We ran r2SCAN meta-GGA on PdRhTi (P6_3/mmc, no. 194) and found that its electrons per atom (filled shells, Ti 3d) is 2.7, its band centre from the Fermi level (filled shells, Ti 3d) is -2.67 eV, its electrons per atom (filled shells, Rh 4d) is 8.4, its band centre from the Fermi level (filled shells, Rh 4d) is -2.98 eV, its electrons per atom (filled shells, Pd 4d) is 9.2 and its band centre from the Fermi level (filled shells, Pd 4d) is -3.57 eV.